DFT results

According to r2SCAN+rVV10//rev-vdW-DF2, H$_{2}$ on C$_{2}$H$_{5}$-precovered Ru(0001) (5.9 C$_{2}$H$_{5}$/nm²) (1.02 nm² of surface per periodic cell) (remark: the same calculation in rev-vdW-DF2 missed its lab check on clean surfaces; a stray imaginary mode, so a lower structure may lie near; an adsorbed state may be short-lived) has an adsorption energy (negative if bound) of -0.06 eV.

At the RPBE-D3//r2SCAN+rVV10 level, BuPO3H2 adsorbed on amorphous SiO2 with 2.1 OSiMe3 and 2.1 OH per nm² (undissociated, 0.69 molecules/nm²) (remark: not checked against measurements; one small patch, and a learned potential made the glass; the surface is metastable, as it has a lower form) shows an adsorption energy (negative if bound) of -1.15 eV.

At the HSE06-D3//r2SCAN+rVV10 level, EtNH2 adsorbed on amorphous Al2O3 with 7.2 OH per nm² (undissociated, 0.90 molecules/nm²) (remark: not checked against measurements; one small patch, and a learned potential made the glass; the surface is metastable, as it has a lower form) shows an adsorption energy (negative if bound) of -1.44 eV.

According to r2SCAN+rVV10, butanal adsorbed on Si(100)-(2×1), with one OH and one H on each dimer, and every OH on the same side of the row (undissociated, 0.85 molecules/nm²) (remark: not checked against measurements; at best metastable, as a reacted form is lower in r2SCAN+rVV10) has an adsorption energy (negative if bound) of -0.67 eV.

According to RPBE-D3//r2SCAN+rVV10, MgCp2 adsorbed on hydroxylated monoclinic HfO2(-111), with 2.3 terminal OH and 2.3 bridging OH per nm² (undissociated, 0.76 molecules/nm²) (remark: not checked against measurements; partly dissociated, with a bond stretched by over 18%) has an adsorption energy (negative if bound) of -1.41 eV.